DFT results

TM gives trigonal Zr3WIn2C2 in P3m1 a volume of 17.0 Å³ per atom. PET-MAD-S 1.6 (machine-learned potential) predicts that rhombohedral CsBaF3 in R3c has an elastic constant C44 of 4.35 GPa, a Poisson's ratio (Hill average) of 0.406, a longitudinal speed of sound in a polycrystal of 2.958 km/s, a transverse speed of sound in a polycrystal of 1.176 km/s and an elastic Debye temperature of 135.9 K. GGA-PBEsol predicts that Ag2AuSF2 in C2/c has a calculated band gap of 0.00 eV. r2SCAN meta-GGA gives tetragonal CdZnSi2As4 in I-4 ((100) plane strained biaxially by +2%, remaining dimensions unchanged) an energy relative to the unstrained cell of 8.815 meV/atom and a mean in-plane stress, positive in tension of 2.973 GPa. mBEEF predicts that orthorhombic Ga5N2As3 in Imm2 has a calculated band gap of 0.00 eV. r2SCAN meta-GGA predicts that Sc2ZrTiCu8 in I4/mmm has a net magnetic moment of 0.08 μB per atom. GW (G0W0@r²SCAN) predicts that tetragonal ZnGa2SiN4 in I-42m has a calculated smallest direct gap of 4.194 eV. DFT-LDA predicts that monoclinic GaAl2N2As in Cm (at the lattice parameters of GaAl2N2P) has a density of states within about 0.2 eV of the Fermi level of 0.069 states/eV per atom. HSE06+BSE gives orthorhombic Li2AgCl3 in Immm a binding energy of the lowest direct exciton of 1.653 eV, an energy of the lowest bright exciton of 3.922 eV and a refractive index at 589 nm with excitons of 1.920. HSE06 hybrid DFT gives tetragonal Mg3Cu2In in P4/mmm (remark: without LO-TO splitting) a highest zone-center phonon frequency of 258 cm⁻¹. GGA-PBEsol gives trigonal SrAg2Te2 in P-3m1 (remark: without LO-TO splitting) a highest zone-center phonon frequency of 130 cm⁻¹. HSE12s gives tetragonal SrAg5Ga in I-4m2 a calculated band gap of 0.00 eV. PBEsol+SOC predicts that hexagonal Ni3In in P6_3/mmc (ε_biax = +1.5% in the (11-20) plane) has a density of states within about 0.2 eV of the Fermi level of 1.180 states/eV per atom, a largest spin moment on one atom of 0.182 μB and a largest orbital moment on one atom, in size of 0.015 μB. PET-OMat-S+D3(BJ) (machine-learned potential) gives orthorhombic P2S3 in Pnma a shear modulus (Hill average) of 8.77 GPa, a Young's modulus (Hill average) of 23.33 GPa and a Poisson's ratio (Hill average) of 0.330. HSE06 hybrid DFT predicts that rhombohedral CsAgCl2 in R-3m has a lattice constant a of 5.388 Å, a lattice constant c of 23.86 Å, a density of 2.588 g/cm³ and a mean distance to the nearest neighbour of 2.631 Å. WC predicts that Heusler ZrAu2In in Fm-3m has a density of states within about 0.2 eV of the Fermi level of 0.344 states/eV per atom. GGA-PBEsol gives orthorhombic GaBAsSb in Pmm2 a density of states within about 0.2 eV of the Fermi level of 0.063 states/eV per atom, a shear modulus (Hill average) of 50.41 GPa, a Young's modulus (Hill average) of 125.2 GPa, a Poisson's ratio (Hill average) of 0.242, a Vickers hardness (empirical estimate) of 7.611 GPa and a longitudinal speed of sound in a polycrystal of 5.113 km/s. vdW-DF predicts that triclinic NbTiS4 in P-1 has a volume of 21.3 Å³ per atom. r2SCAN meta-GGA gives tetragonal MnZnS2 in P-4m2 (at the lattice parameters of MnZnSe2) a net magnetic moment of 0.00 μB per atom. r2SCAN meta-GGA predicts that tetragonal Sr4SbTe2Cl in I4/mmm (ε_biax = +1.2% in the (100) plane) has a calculated band gap of 1.52 eV. r2SCAN meta-GGA gives MoVFeAl in P4mm (on the lattice of MoMnFeAl) a mean distance to the nearest neighbour of 2.494 Å and a mean distance from the V site to its 14 nearest neighbours of 2.710 Å. PET-OMat-S (machine-learned potential) predicts that La3Fe6SiGe2 in C2/m has a volume of 19.0 Å³ per atom. HISS gives tetragonal LaLuScAu3 in I4/mmm a density of states within about 0.4 eV of the Fermi level of 0.552 states/eV per atom. GGA-PBEsol predicts that B20 PtAl in P2_13 has a lowest optical phonon at the zone centre (negative if imaginary) of 98.58 cm⁻¹. HSE06 hybrid DFT gives orthorhombic HgMg3S2Se2 in Pmm2 a calculated smallest direct gap of 2.333 eV. PET-OMAD-S (machine-learned potential) gives tetragonal NbCu3 in I4/mmm (remark: without LO-TO splitting) a highest zone-center phonon frequency of 235 cm⁻¹. revTPSS gives hexagonal V5WN6 in P-62m (remark: doubtful: it includes the strain energy of another functional's geometry) an energy of mixing from WN and VN in the P-6m2 structure of -63.29 meV/atom. HSEsol gives trigonal BaMgAu2In2 in P-3m1 a density of states within about 0.2 eV of the Fermi level of 0.367 states/eV per atom, a shear modulus (Hill average) of 18.75 GPa, a Young's modulus (Hill average) of 50.82 GPa, an elastic constant C11 of 103.4 GPa, an elastic constant C12 of 77.12 GPa and an elastic constant C13 of 27.29 GPa. r2SCAN meta-GGA predicts that YbMn2Sb2 in P-3m1 (remark: without LO-TO splitting) has a highest zone-center phonon frequency of 199 cm⁻¹. HSE12s gives rhombohedral Cd2Fe3Si in R-3m (ε_biax = +2.4% in the (0001) plane) a density of states within about 0.2 eV of the Fermi level of 0.248 states/eV per atom, a spin polarisation near the Fermi level of -3.45 %, a largest spin moment on one atom of 3.197 μB and a mean in-plane stress, positive in tension of 4.396 GPa. r2SCAN meta-GGA predicts that tetragonal KNa2VSe4 in I-42m has a formation energy of -1.12 eV per atom. r²SCAN+rVV10 gives stannite Cu2MnSnSe4 in I-42m (ε_biax = -1% in the (001) plane) a calculated band gap of 0.00 eV. Measurements on unstrained Cu2MnSnSe4 (kesterite, I-4) find a band gap of 0.88 eV (direct).